First-principles data

According to r²SCAN, Ho2Fe2Sn2C (C2/m) (spin-restricted) has a formation enthalpy of -0.30 eV/atom.

According to r²SCAN, CrRuAl3 (Cmmm) has a formation enthalpy of -0.45 eV/atom.

According to r²SCAN, AuGaSiF6 (R3m) has a formation enthalpy of -2.47 eV/atom.

At the r²SCAN level, spinel trihafnium tetranitride shows a formation enthalpy of -1.86 eV/atom.